DFT results

ZnMn3Al8O16 (P-4m2) / r²SCAN+U / E_f: -3.01 eV/atom